TaSb$_{3}$O$_{8}$ in P-1, gap: G0W0, wavelength: 193, period: 100, width: 30, height: 150 | r²SCAN+rVV10 with the gap of G0W0 from r²SCAN, with independent particles | film's refractive index n at 193 nm: 2.80 | film's extinction coefficient k at 193 nm: 1.03
Hf$_{3}$Bi in I-4, gap: HSE06, wavelength: 193, period: 100, width: 30, height: 150 | r²SCAN, with independent particles | film's refractive index n at 193 nm: 1.86 | film's extinction coefficient k at 193 nm: 2.36
La$_{2}$Pd$_{10}$PtGa$_{3}$Th$_{4}$O$_{10}$ in Cmcm, gap: HSE06, wavelength: 193, period: 100, width: 30, height: 150 | r²SCAN, with independent particles | film's refractive index n at 193 nm: 2.18 | film's extinction coefficient k at 193 nm: 1.14
Ba$_{3}$Sr$_{2}$Ge$_{2}$N$_{6}$ in C2/c, gap: G0W0, wavelength: 193, period: 100, width: 30, height: 150 | r²SCAN with the gap of G0W0 from r²SCAN, with independent particles | film's refractive index n at 193 nm: 2.22 | film's extinction coefficient k at 193 nm: 1.19
KAg$_{2}$SbS$_{4}$ in I-42m, gap: HSE06, wavelength: 193, period: 100, width: 30, height: 150 | r²SCAN with the gap of HSE06, with independent particles | film's refractive index n at 193 nm: 1.96 | film's extinction coefficient k at 193 nm: 1.42
AlSiCN in P3m1, gap: HSE06, wavelength: 193, period: 100, width: 30, height: 150 | r²SCAN+U with the gap of HSE06, with independent particles | film's refractive index n at 193 nm: 3.33 | film's extinction coefficient k at 193 nm: 0.71
BaSrSbI in R3m, gap: HSE06, wavelength: 193, period: 100, width: 30, height: 150 | r²SCAN with the gap of HSE06, with independent particles | film's refractive index n at 193 nm: 1.55 | film's extinction coefficient k at 193 nm: 1.30
Cu$_{3}$WO$_{6}$ in Pa-3, gap: HSE06, wavelength: 193, period: 100, width: 30, height: 150 | r²SCAN+U with the gap of HSE06, with independent particles | film's refractive index n at 193 nm: 2.39 | film's extinction coefficient k at 193 nm: 0.98
Cd2V2O7 in C2/m, gap: HSE06, wavelength: 193, period: 100, width: 30, height: 150 | r²SCAN with the gap of HSE06, with independent particles | film's refractive index n at 193 nm: 2.10 | film's extinction coefficient k at 193 nm: 0.79
CaAl2C2 in P-3m1, gap: G0W0, wavelength: 193, period: 100, width: 30, height: 150 | r²SCAN with the gap of G0W0 from r²SCAN, with independent particles | film's refractive index n at 193 nm: 2.71 | film's extinction coefficient k at 193 nm: 1.39
Ca$_{5}$MgZn$_{8}$O$_{2}$N$_{8}$ in P6$_{3}$mc, gap: HSE06, wavelength: 193, period: 100, width: 30, height: 170 | r²SCAN with the gap of HSE06, with independent particles | film's refractive index n at 193 nm: 2.21 | film's extinction coefficient k at 193 nm: 1.18
GeClF in P213, gap: HSE06, wavelength: 193, period: 100, width: 30, height: 100 | r²SCAN with the gap of HSE06, with independent particles | film's refractive index n at 193 nm: 2.14 | film's extinction coefficient k at 193 nm: 1.17
brannerite-type cadmium metavanadate in C2/m, gap: HSE06, wavelength: 193, period: 100, width: 30, height: 200 | r²SCAN+U with the gap of HSE06, with independent particles | film's refractive index n at 193 nm: 2.16 | film's extinction coefficient k at 193 nm: 1.12
LuBiCl$_{6}$ in R3, gap: own, wavelength: 193, period: 100, width: 30, height: 150 | r²SCAN, with independent particles | film's refractive index n at 193 nm: 2.02 | film's extinction coefficient k at 193 nm: 1.18
SrLaRhTiO$_{6}$ in P2$_{1}$, gap: HSE06, wavelength: 193, period: 100, width: 30, height: 150 | r²SCAN with the gap of HSE06, with independent particles | film's refractive index n at 193 nm: 2.57 | film's extinction coefficient k at 193 nm: 1.35
CaDyTiNbO$_{4}$N$_{2}$ in P2$_{1}$, gap: HSE06, wavelength: 193, period: 100, width: 30, height: 150 | r²SCAN with the gap of HSE06, with independent particles | film's refractive index n at 193 nm: 2.16 | film's extinction coefficient k at 193 nm: 1.21
Bi2Ga2Al2O9 in Pbam, gap: HSE06, wavelength: 193, period: 100, width: 30, height: 150 | r²SCAN with the gap of HSE06, with independent particles | film's refractive index n at 193 nm: 2.53 | film's extinction coefficient k at 193 nm: 0.88
ZnIn$_{3}$SnN$_{5}$ in P2$_{1}$, gap: G0W0, wavelength: 193, period: 100, width: 30, height: 150 | r²SCAN+rVV10 with the gap of G0W0 from r²SCAN, with independent particles | film's refractive index n at 193 nm: 2.14 | film's extinction coefficient k at 193 nm: 1.14
La2AsCl2 in R-3m, gap: HSE06, wavelength: 193, period: 100, width: 30, height: 150 | r²SCAN, with independent particles | film's refractive index n at 193 nm: 2.15 | film's extinction coefficient k at 193 nm: 1.33
Co$_{2}$Mn$_{10}$S$_{7}$ in P-4m2, gap: HSE06, wavelength: 193, period: 100, width: 30, height: 150 | r²SCAN, with independent particles | film's refractive index n at 193 nm: 1.98 | film's extinction coefficient k at 193 nm: 1.27